We ran rVV10 on CdPtSn2O6 (Cmmm, no. 65) (+0.75% uniaxial deformation along [001]) and found that its DOS within ~0.2 eV of E_F is 0.077 states/eV per atom.